Relaxed structures from a DFT study of Fe on Nb's site at the 1/2⟨111⟩ edge dislocation in Nb (Im-3m)

They can include metastable forms and reference structures, such as a clean host or a free molecule. Learned potentials proposed many of the starting structures, and made any amorphous part.

The defect in the perfect supercell (FeNb215), relaxed in PBEsol with the first 40 atoms held:
216
Lattice="22.6749 0 0 11.3375 20.8283 4.0084 0 0 8.0168" pbc="T T T"
Nb 14.172 0 0
Nb 15.117 0 2.672
Nb 15.117 9.257 2.672
Nb 9.448 13.886 2.672
Nb 12.282 13.886 2.672
Nb 15.117 13.886 2.672
Nb 17.951 13.886 2.672
Nb 14.172 2.314 4.008
Nb 14.172 6.943 4.008
Nb 14.172 11.571 4.008
Nb 22.675 16.2 4.008
Nb 25.509 16.2 4.008
Nb 28.344 16.2 4.008
Nb 13.227 0 5.345
Nb 13.227 9.257 5.345
Nb 10.393 13.886 5.345
Nb 13.227 13.886 5.345
Nb 16.061 13.886 5.345
Nb 18.896 13.886 5.345
Nb 24.565 18.514 5.345
Nb 27.399 18.514 5.345
Nb 12.282 11.571 6.681
Nb 15.117 11.571 6.681
Nb 20.785 16.2 6.681
Nb 23.62 16.2 6.681
Nb 26.454 16.2 6.681
Nb 29.288 16.2 6.681
Nb 14.172 9.257 8.017
Nb 11.338 13.886 8.017
Nb 14.172 13.886 8.017
Nb 17.006 13.886 8.017
Nb 25.509 18.514 8.017
Nb 13.227 11.571 9.353
Nb 16.061 11.571 9.353
Nb 21.73 16.2 9.353
Nb 24.565 16.2 9.353
Nb 27.399 16.2 9.353
Nb 30.233 16.2 9.353
Nb 23.62 18.514 10.689
Nb 26.454 18.514 10.689
Nb 8.49 0.013 0.005
Nb 11.332 0.004 0.002
Nb 4.709 2.337 1.343
Nb 7.536 2.33 1.34
Nb 10.383 2.318 1.345
Nb 13.226 2.316 1.338
Nb 16.065 2.315 1.332
Nb 18.905 2.322 1.327
Nb 21.749 2.326 1.324
Nb 1.918 2.392 1.296
Nb 4.71 6.921 1.34
Nb 7.537 6.928 1.34
Nb 10.382 6.939 1.344
Nb 13.225 6.942 1.338
Nb 3.748 4.63 2.621
Nb 20.811 4.628 2.647
Nb 0.953 0.021 2.672
Nb 3.772 0.028 2.669
Nb 6.609 0.007 2.681
Nb 9.441 0.006 2.678
Nb 12.277 0.003 2.674
Nb 17.96 0.005 2.668
Nb 20.798 0.007 2.668
Nb 6.599 4.63 2.677
Nb 9.44 4.629 2.68
Nb 12.278 4.629 2.678
Nb 15.119 4.628 2.67
Nb 17.962 4.629 2.664
Nb 23.636 4.627 2.657
Nb 20.798 9.249 2.666
Nb 23.628 9.235 2.67
Nb 26.446 9.232 2.667
Nb 6.608 9.251 2.677
Nb 9.441 9.252 2.677
Nb 12.277 9.254 2.674
Nb 17.959 9.253 2.668
Nb 20.786 13.885 2.672
Nb 23.621 13.879 2.675
Nb 2.835 2.334 4.009
Nb 5.644 2.335 4.024
Nb 8.484 2.323 4.017
Nb 11.331 2.317 4.015
Nb 17.013 2.317 4.002
Nb 19.86 2.323 3.999
Nb 22.7 2.333 3.995
Nb 5.645 6.925 4.021
Nb 8.484 6.935 4.018
Nb 11.331 6.94 4.015
Nb 17.014 6.94 4.001
Nb 19.861 6.935 3.999
Nb 22.701 6.923 3.994
Nb 25.509 6.924 4.008
Nb 8.498 11.567 4.008
Nb 11.335 11.57 4.009
Nb 17.009 11.57 4.007
Nb 19.846 11.567 4.008
Nb 22.678 11.564 4.008
Nb 25.508 11.557 4.008
Nb 28.339 11.564 4.007
Nb 11.341 16.205 4.011
Nb 14.173 16.207 4.009
Nb 17.004 16.206 4.007
Nb 19.838 16.204 4.01
Nb 31.18 16.203 4.009
Nb 1.898 0.026 5.349
Nb 4.716 0.023 5.347
Nb 10.385 0.005 5.349
Nb 16.067 0.003 5.343
Nb 18.903 0.006 5.34
Nb 21.736 0.006 5.339
Nb 13.226 4.629 5.347
Nb 16.067 4.628 5.339
Nb 18.905 4.628 5.337
Nb 21.745 4.629 5.34
Nb 24.573 9.23 5.348
Nb 27.392 9.237 5.344
Nb 7.547 9.25 5.348
Nb 10.384 9.252 5.348
Nb 16.067 9.254 5.343
Nb 18.904 9.252 5.339
Nb 21.735 9.251 5.336
Nb 7.557 13.885 5.343
Nb 21.732 13.882 5.347
Nb 24.565 13.88 5.346
Nb 27.397 13.879 5.341
Nb 10.398 18.524 5.347
Nb 13.228 18.529 5.347
Nb 16.057 18.532 5.344
Nb 18.891 18.52 5.345
Nb 21.725 18.519 5.345
Nb 30.237 18.517 5.345
Nb 7.546 0.008 5.351
Nb 4.708 4.631 5.36
Nb 7.534 4.63 5.371
Nb 10.383 4.628 5.353
Nb 24.597 4.628 5.396
Nb 6.596 2.327 6.693
Nb 9.439 2.322 6.69
Nb 12.28 2.315 6.684
Nb 15.119 2.315 6.678
Nb 17.962 2.317 6.673
Nb 20.807 2.33 6.677
Nb 23.635 2.336 6.676
Nb 3.75 2.394 6.723
Nb 3.752 6.867 6.72
Nb 6.596 6.932 6.692
Nb 9.44 6.935 6.689
Nb 12.28 6.942 6.684
Nb 15.118 6.941 6.679
Nb 17.962 6.94 6.672
Nb 20.808 6.928 6.677
Nb 23.636 6.92 6.674
Nb 6.608 11.562 6.679
Nb 9.445 11.568 6.681
Nb 17.956 11.567 6.681
Nb 20.791 11.566 6.681
Nb 23.625 11.554 6.681
Nb 26.454 11.557 6.678
Nb 9.45 16.201 6.682
Nb 12.284 16.207 6.684
Nb 15.116 16.206 6.679
Nb 17.949 16.204 6.679
Nb 0.017 0.024 8.019
Nb 2.835 0.026 8.018
Nb 5.651 0.026 8.017
Nb 17.012 0.004 8.015
Nb 19.855 0.013 8.013
Fe 2.835 4.628 8.017
Nb 5.58 4.628 8.028
Nb 8.488 4.629 8.029
Nb 11.333 4.629 8.023
Nb 14.172 4.628 8.017
Nb 17.011 4.628 8.011
Nb 19.857 4.628 8.004
Nb 22.764 4.63 8.006
Nb 5.652 9.233 8.015
Nb 8.49 9.245 8.021
Nb 19.854 9.245 8.011
Nb 22.693 9.231 8.017
Nb 25.51 9.232 8.016
Nb 11.332 9.253 8.019
Nb 17.012 9.253 8.015
Nb 8.501 13.882 8.016
Nb 19.843 13.882 8.016
Nb 22.677 13.88 8.019
Nb 25.509 13.878 8.016
Nb 28.341 13.881 8.014
Nb 11.342 18.522 8.018
Nb 14.173 18.529 8.017
Nb 17.003 18.522 8.017
Nb 19.835 18.519 8.018
Nb 22.672 18.515 8.018
Nb 28.346 18.516 8.016
Nb 31.183 18.519 8.017
Nb 16.065 6.942 9.349
Nb 18.905 6.935 9.344
Nb 21.748 6.931 9.341
Nb 24.595 6.863 9.311
Nb 7.554 11.566 9.351
Nb 10.388 11.567 9.353
Nb 18.901 11.568 9.352
Nb 21.737 11.559 9.353
Nb 24.564 11.556 9.355
Nb 27.395 11.555 9.351
Nb 10.396 16.204 9.355
Nb 13.229 16.205 9.356
Nb 16.06 16.207 9.35
Nb 18.894 16.201 9.353
Nb 26.452 13.881 10.686
Nb 29.286 13.882 10.687
Nb 12.287 18.53 10.691
Nb 15.117 18.53 10.687
Nb 17.944 18.526 10.689
Nb 20.78 18.518 10.69
Nb 29.293 18.519 10.689
Nb 32.127 18.519 10.691
